Simulation summary

## rhombohedral La5NS4(100) surface (R-3m), 13.6 Å thick
SevenNet-0 (machine-learned potential) results
surface formation energy: 0.94 J m⁻²

## ZnHg2Se2Te (P1)
Stillinger-Weber (force field) results
bulk elastic modulus: 55 GPa

## rhombohedral CuAgF6(11-20) surface (R-3), 5.2 Å thick
PBEsol+U results
largest single-site spin moment (m_max): 0.000 Bohr magnetons

## orthorhombic Al2GaAg3 (Pmmn)
DFT-HSE06 results
calculated electronic band gap: 0.00 eV

## cubic Pd3Rh (Pm-3m), neutral interstitial H, 32-site supercell
DFT-PBEsol results
electronic DOS in a window of about ±0.4 eV centered on the Fermi energy: 1.590 states/eV per atom

## hexagonal SnV4C2Se(11-20) surface (P-6m2), 7.7 Å thick
rev-vdW-DF2 results
remark: doubtful: it includes the strain energy of another functional's geometry
surface formation energy: 2.09 J m⁻²

## hexagonal Ga3Cu3Pd (P6_3/m)
PET-OMAD-S (machine-learned potential) results
wavenumber of the lowest-lying optical phonon at the Brillouin zone centre (negative if imaginary): 51.52 1/cm

## trigonal VWTa2S8 (P3m1), neutral S monovacancy (site 5 of 8), 36-site supercell
rVV10 results
average outward movement of the atoms coordinating the defect site: 0.346 angstrom
largest atomic shift in the host crystal: 1.458 angstrom